formula & space group & system & theory & remark & result \\
\hline
vacant O site near the boundary between non-crystalline HfO2 and non-crystalline SiO2 & - & in the amorphous SiO2, 0.8 Å away from interface 1 & HISS & one site in one model; one charge is only metastable; the same calculation in HSE06 missed its lab check & (0/-1) charge transition level above the VBM of amorphous HfO2 7.67 eV \\
α-cristobalite SiO2(101) with 4.9 single silanols per nm² & - & band of the O-H stretch of hydrogen-bonded OH bonded to Si (the lower in wavenumber of 2 such; one mode per cell) at the reacting site after the step Sn-O-H* + HfCl4 → Sn-O-HfCl3* + HCl (earlier: SnCl4 binds at O-H and loses Cl as HCl, then H2O replaces the grafted group's Cl with OH, releasing HCl (three times)), 1.6 nm² cell & DFT-PBEsol & not checked against measurements; the product may have lower forms & per-cell infrared absorption intensity for light polarized normal to the surface 130 km/mol \\
clean p(2×2)-reconstructed Si0.5Ge0.5(100) surface with asymmetric dimers & - & O atom (in O3Ru; bonded to Ru, and to Si and Ge of the surface; one of 2 alike) of reacted RuO4 (split into ORu (on Ge and Si), 2 × O (on Ge and Si) and O (on Si)), adsorbate coverage of 0.82 per nm² & HSE06 ΔSCF on r²SCAN+rVV10 geometries & not checked against measurements; one random arrangement of the alloy; other products may be lower & O 1s binding energy shift relative to O bonded to Ru in gas-phase RuO4 -4.15 eV \\
the gas-phase ion-pair formation e⁻ + Cr(CO)4(NCMe) → Cr(CO)4⁻ + MeCN⁺ + e⁻ & - & NCMe: acetonitrile & ωB97M-V//ωB97X-D3(BJ) & not checked against measurements & thermodynamic energy threshold E_thr at 0 K 11.65 eV \\
a-Si:H supercell of composition H12Si108 (hydrogen atomic fraction 10%) & - & reaction Si-H + H2S → Si-SH + H2 of one molecule with one Si-H bond, reacting bond 1.49 Å long, chosen for a low transition-state energy, attacked atom Si bonded to 1 H and 3 Si, leaving atom H bonded to 1 Si & transition-state theory on r²SCAN+rVV10 & not checked against measurements; a learned potential made the glass; other bonds change too; no tunnelling or back reaction & base-10 logarithm of the ZPE-inclusive rate prefactor in s⁻¹ at 25 °C 13.7; log10 of the first-order rate constant in s⁻¹ at 400 °C for a molecule adjacent to the bond 0.1; base-10 logarithm of the ZPE-inclusive rate prefactor in s⁻¹ at 400 °C 13.1; log10 of the first-order rate constant in s⁻¹ at 900 °C for a molecule adjacent to the bond 5.6; base-10 logarithm of the ZPE-inclusive rate prefactor in s⁻¹ at 900 °C 13.0 \\
interstitial H in amorphous In-Sn oxide (In:Sn = 9:1) & - & mean over sites & hybrid DFT (HSE06) & a learned potential made the glass; not checked against measurements & lowest single-hop oxygen-to-oxygen proton migration barrier, charge +1 0.60 eV \\
amorphous In-Zn oxide (In:Zn = 5:1) & - & Zn atom (bonded to 5 O; 2.87 Å from the defect) at an O vacancy with one H 4.1 Å away (charge +1; as H on metal; the missing O was bonded to 4 In; the metals nearest to the vacant site are In at 2.2 Å, In at 2.3 Å, In at 2.5 Å, In at 2.7 Å and Zn at 2.9 Å) & HSE06 on r²SCAN geometries & such values missed their lab check; a learned potential made the glass; the sign means little, as η is near 1 & C_Q(⁶⁷Zn) 25.1 MHz \\
In-Ga-O in the amorphous phase (In:Ga at. ratio 1:5) & - & O atom (neighbours Ga at 1.89 Å (which has 5 O), Ga at 1.91 Å (4 O), In at 2.20 Å (5 O); 2.2 Å from the defect) at an O vacancy holding one H (charge +1; as H on metal; the missing O was bonded to 3 Ga; nearest metals Ga at 1.9 Å, Ga at 2.1 Å, Ga at 2.4 Å, Ga at 3.4 Å and Ga at 3.6 Å) & DFT (r2SCAN) & such values missed their lab check; a learned potential made the glass; includes a lasting rearrangement of the glass & ¹⁷O quadrupolar coupling constant C_Q 5.69 MHz; quadrupolar asymmetry 0.49 \\
adsorbate-free Ti(0001) surface & - & ordered monolayer of the amine C6H7N (R-NH2 → RNH2*, R = phenyl), 3.85 molecules per square nanometre, with 2 in the computational cell & optB88-vdW on rev-vdW-DF2 geometries & not checked against measurements; r2SCAN+rVV10's magnetism here may be an artefact; not every molecule is bonded to the surface; a ring has leant over, and binds through its carbons; without spin, though the layer may be magnetic & ΔE_rxn per molecule (vs uncoated surface + gas, negative if favourable) -2.34 eV \\
regular near-interfacial C-C bond in SiO2-on-4H-SiC model 4 (polar basal planes) & - & 1.1 Å into the 4H-SiC from interface 1, the Si face, (0001), of 4H-SiC against SiO2, total charge 0, reaction: C-C + H2O → C-OH + H-C & HISS & one path at one site in one model; not checked against measurements & energy at the top of the minimum-energy path relative to the unreacted neutral site and isolated H2O 3.65 eV; energy of the final state with respect to the neutral site plus free H2O 1.24 eV \\
SiH4 adsorbed on the Si-terminated TaSi2(10-12) surface pre-covered by 6.5 I nm⁻² & - & in-plane cell area 1.53 nm² & rev-vdW-DF2 & the surface itself rearranges; an adsorbed state may be short-lived; the search may have missed a lower arrangement of the layer & internal Si-H bond length of the adsorbate 1.49 Å \\
S vacancy decorated with 2 H atoms in the interfacial region of amorphous SiO2 on monolayer MoS2 & - & at a depth of 1.5 Å in single-layer MoS2 from interface 1 & r²SCAN+rVV10 & one site in one model; not checked against measurements & energy released on binding 2 free H atoms at constant charge 0 4.94 eV; binding energy (positive if bound) relative to 2 free H atoms (Fermi level at the VBM of monolayer MoS2) 5.67 eV; binding energy (positive if bound) relative to 2 free H atoms (Fermi level at mid-gap of monolayer MoS2) 4.94 eV \\
α-Al2O3 & R-3c & Rh on Al's site, charge -2, spin 1, about C3 symmetry, nucleus: O with 4 Al at 1.80 to 2.08 Å, 4.25 Å from the atom with the most spin, mean of 3 alike & r²SCAN on HSE06 geometries & the sign means little, as η is near 1 & electric quadrupole interaction constant eQV_zz/h of O-17 -2.15 MHz \\
amorphous phase of In-Ga-Zn-O with 1:1:2 cation stoichiometry & - & O atom (bonded to 2 In and 2 Zn; 3.52 Å from the defect) at two interstitial H from a split H2 (charge 0; as one H on metal and a hydroxyl; the metals nearest to either H are Zn at 1.6 Å, Zn at 2.5 Å, In at 2.6 Å, In at 2.6 Å and In at 2.8 Å) & DFT (r2SCAN) & such values missed their lab check; a learned potential made the glass & ¹⁷O quadrupolar coupling constant C_Q 2.19 MHz; quadrupolar asymmetry 0.66 \\
gas-phase oxidative addition Mo(EtCp)2 + CH3CH2I → Mo(C2H5)(EtCp)2I & - & - & PBE0-D3(BJ)//ωB97X-D3(BJ) & the same calculation in ωB97M-V missed its lab check on activation energies; backside and radical paths weren't searched & Δ‡H at 298 K (singlet PES, referenced to separated reactants) 45.3 kJ mol⁻¹ \\
homogeneous gas reaction in which RhHCl2 and AlH3 swap ligands to yield RhH2Cl and AlH2Cl & - & - & ωB97X-D3(BJ) & - & S(products) − S(reactants) at 298 K and 1 bar -0.5 J/(mol K); change in zero-point energy on reaction 8.2 kJ mol⁻¹ \\
F dopant at the O site of amorphous In-Zn-O with cation ratio In:Zn = 1:1 & - & site: O, original coordination: 2 Zn (1.86, 1.88 Å) + 1 In (2.07 Å), Fermi level: CBM, reference states: ½F2 and ½O2 & HISS & a learned potential made the glass; not checked against measurements; one site in one model & formation energy in charge state +1 -0.40 eV \\
GaAs & - & Cr_{Ga} center, neutral defect with 3 unpaired electrons & HSE06 (partly with r²SCAN force constants) + T-matrix and Boltzmann transport & the same calculation in r2SCAN missed its lab check; leaves out scattering by the defect's spin or reorientation; rough, as its electronic state depends on the k-points; rough, as an atom is too loosely held to be harmonic & critical defect concentration for a 10% drop in κL at 300 K 1.3e+18 per cm³; critical defect concentration for a 50% drop in κL at 300 K 4.2e+19 per cm³ \\
β-Si3N4(0001) (NH2: 6.0 nm⁻², NH: 6.0 nm⁻²) & - & band of the Si-N stretch of NH2 bonded to Si (mixed with the motion of the slab's own bonds; one mode per cell) at the reacting site after the step N-HfCl3* + N2H4 → N-HfCl2(NHNH2)* + HCl (earlier: HfCl4 binds at N-H and loses Cl as HCl), in-plane cell area of 1.5 nm² & DFT-PBEsol & not checked against measurements; the product may have lower forms & per-cell infrared absorption intensity for light polarized normal to the surface 24 km/mol \\
Mg-substituted 4H-SiC (P63mc, 2.78% of C atoms replaced, dopant density 1.3×10²¹ cm⁻³) & - & periodic array of neutral dopants, site beside 4 Si (quasi-cubic), at the undoped r2SCAN lattice, site symmetry 1, no spin-orbit coupling & TASK on r²SCAN geometries & not checked against measurements; another form is close in energy, and other methods may prefer it & change in energy on doping of the fourth-lowest level of the split conduction band edge 0.481 eV; spectral weight fraction of the fourth-lowest component of the split conduction band edge 18 % \\
Rh(MeCp) adsorbed on Rh(100) & - & - & r²SCAN+rVV10//rev-vdW-DF2 & the same calculation in rev-vdW-DF2 missed its lab check; a ligand is bound by another atom than usual; an adsorbate's ring lies on the surface, and has nearly left its metal & formation energy w.r.t. Rh(s) + CH4(g) + H2(g) 4.99 eV \\
CH3OH(ads) → CH2OH(ads) + H(ads) on Mo(110) at a N(CH3)2 precoverage of 4.5 nm⁻² & - & in-plane cell area 1.12 nm² & RPBE//rev-vdW-DF2 & not checked against measurements; the layer rearranges into a higher form than its reference, and a lower one may exist & reaction energy E_rxn, non-interacting separate adsorbates 0.42 eV \\
the reaction TaCp2(NH)* → TaCp2* + NH* on N-terminated ε-TaN(10-11) & - & - & r²SCAN+rVV10//rev-vdW-DF2 & this method puts whole depositions too far uphill & reaction energy E_rxn, non-interacting separate adsorbates -0.41 eV \\
the aqueous equilibrium [FeCl2(H2O)4] ⇌ [FeCl2(OH)(H2O)2]⁻ + H2O + H⁺ & - & - & r²SCAN-D4/SMD//B3LYP-D4 with 12 explicit outer waters & the same calculation in ωB97M-V/SMD missed its lab check; the method's mean absolute error on like measurements is 2.6 log units & −log Ka at 25 °C 7.5 \\